Calculated properties

SrAu3Ga4 (P4/mmm) by MACE-MPA-0 (machine-learned potential) -> volume 21 Å³/atom
RaAg2SiS4 (I222) by MS-B86bl -> onset of strong absorption (10 per μm) 3.302 eV, reflectance at 589 nm 18.85 %, refractive index at 589 nm 2.534, extinction coefficient at 589 nm 0.013, refractive index at 193 nm 2.269, extinction coefficient at 193 nm 1.417